Calculated properties

Within rev-vdW-DF2, VMoTe₄ (P3̄m1) (-1% (0001) biaxial strain) is found to have a total magnetic moment per atom of 0.14 μ_B/atom. Within LDA, FeWS2Se2 (C2/m) is found to have a total magnetic moment per atom of 0.37 μ_B/atom. Mn3Sb (Cmcm) (on the lattice of Mn3As) was studied in r2SCAN, where its total magnetic moment per atom equals 2.65 μ_B/atom. Within r2SCAN+rVV10, Zn4MnSe4Te (I-4) (on the lattice of Cd4MnSe4Te) is found to have a total magnetic moment per atom of 0.50 μ_B/atom. Within LDA, V₃CuO₈ (C2/m) (remark: doubtful: the result may have an error that comes from the set-up or the analysis) is found to have a total magnetic moment per atom of 0.00 μ_B/atom. Within MN15-L, cubic perovskite BaNiO3 (Pm-3m) (on the lattice of SrNiO3) (remark: doubtful) is found to have a total magnetic moment per atom of 0.28 μ_B/atom. Within r2SCAN+rVV10, GaMnIrFe (F4̄3m) is found to have a total magnetic moment per atom of 1.73 μ_B/atom. Within HSE06, RbMnCl3 (P4/mbm) (spins parallel) is found to have a total magnetic moment per atom of 1.00 μ_B/atom. Within r2SCAN, HfCuO₃ (R3̄) is found to have a total magnetic moment per atom of 0.20 μ_B/atom. InMn₂CuTe₄ (I4̄2m) was studied in r2SCAN+rVV10, where its total magnetic moment per atom equals 0.00 μ_B/atom. Within r2SCAN, Rh3Co13 (Cmm2) (+2% biaxial strain in the (010) plane) is found to have a total magnetic moment per atom of 1.62 μ_B/atom. Within AM05, fcc Fe (Fm-3m) (-1% uniaxial strain along [110]) is found to have a total magnetic moment per atom of 2.36 μ_B/atom. Measurements on Fe (fcc, Fm-3m) find a saturation moment per atom of 2.5 μB (film, metastable fcc, epitaxial, high-spin, lattice constant 3.65 A). MnNi2Li (Fm-3m) was studied in PBEsol+SOC, where its total magnetic moment per atom equals 1.03 μ_B/atom. C10H14N4NiO10 (P-1) was studied in vdW-DF-cx, where its total magnetic moment per atom equals 0.05 μ_B/atom. Within HISS, Al₂CuCoIr₂Ti₂ (P4̄m2) (magnetic configuration: parallel) is found to have a total magnetic moment per atom of 0.15 μ_B/atom. Within r2SCAN, CrFrF₆ (R3̄m) ((101̄1)-layered antiferromagnetic order) is found to have a total magnetic moment per atom of 0.00 μ_B/atom. CoU₂S₅ (C2/c) (+1.5% (001) biaxial strain) was studied in PBEsol+SOC, where its total magnetic moment per atom equals 0.42 μ_B/atom. Within BEEF-vdW, SnFe₃U₂ (P6₃/mmc) (remark: doubtful) is found to have a total magnetic moment per atom of 0.23 μ_B/atom. BaAg2MnS4 (I222) was studied in optB88-vdW, where its total magnetic moment per atom equals 0.39 μ_B/atom. Within PBEsol, Fe₁₅Pt (Pm3̄m) (under uniaxial strain of -0.5% in the [001] direction) is found to have a total magnetic moment per atom of 2.22 μ_B/atom. Within r2SCAN, Al₅CuPtCo (P4mm) is found to have a total magnetic moment per atom of 0.10 μ_B/atom. Within PBEsol, Cu₁₄MnGe (P4/mmm) is found to have a total magnetic moment per atom of 0.25 μ_B/atom. Within r2SCANh, MnCa₂SbO₆ (C2/m) (sheared by +1.2% between the [001] and [010] axes) (remark: not the ground state) is found to have a total magnetic moment per atom of 0.40 μ_B/atom. Within r2SCAN, Mn₂SrBa₃O₆ (C2) is found to have a total magnetic moment per atom of 0.58 μ_B/atom. Pb2Cu2CoO2S2 (I4/mmm) was studied in MS0 (remark: doubtful: the cells may be in different spin or electronic states, so their differences needn't come from the stated change), where its total magnetic moment per atom equals 0.25 μ_B/atom. Within r2SCAN, In₅Al₃Pd₂Ce (Cm) is found to have a total magnetic moment per atom of 0.10 μ_B/atom. GdCu2Ge2 (I4/mmm) was studied in r2SCAN, where its total magnetic moment per atom equals 1.41 μ_B/atom. vanadium diselenide (R3̄m) (in the SnSe₂ lattice) was studied in vdW-DF-C09, where its total magnetic moment per atom equals 0.38 μ_B/atom. Within HSE06, iron(III) sulfide (P2₁/m) (remark: doubtful: it relaxed to a cell whose proportions differ from the given one's by over 8%) is found to have a total magnetic moment per atom of 0.40 μ_B/atom. Within LDA, NiFe₃ (Immm) (under 2 GPa) is found to have a total magnetic moment per atom of 2.03 μ_B/atom. Within HSE06, GaAlNp (P3m1) is found to have a total magnetic moment per atom of 1.36 μ_B/atom. C18H19I2FeN6O3S2 (Cc) was studied in optPBE-vdW, where its total magnetic moment per atom equals 0.02 μ_B/atom.